Calculations on the (102) surface of tetragonal Al1 In1 Mg1 Te4 [I-4] with r2SCAN yield a surface energy per unit area of 0.43 J/m².

With r2SCAN+rVV10, we obtain for MnAsSe4 [C2/m] a mean atomic volume of 22.3 Å3/atom.